Simulation summary

crystal; symmetry; case; method; computed bandgap [eV]
Cu4As6N12O; I-43m; at 9 GPa; DFT (r2SCAN); 0.0
Zr5S4; I4/m; +1.5% biaxial strain in the (001) plane; LAK; 0.0
Sr2SiH8; C2/m; -; hybrid DFT (HSE06); 3.8
BiNdO2Te; P2_1/m; -; hybrid DFT (HSE06); 2.0